{"formula": "In", "sg": "Fddd, orthorhombic", "xc": "r2SCAN", "elastic constant (C11) [GPa]": 58.9, "elastic constant (C12) [GPa]": 43.1, "elastic constant (C13) [GPa]": 25.7, "elastic constant (C22) [GPa]": 52.0, "elastic constant (C23) [GPa]": 37.2, "elastic constant (C33) [GPa]": 56.6}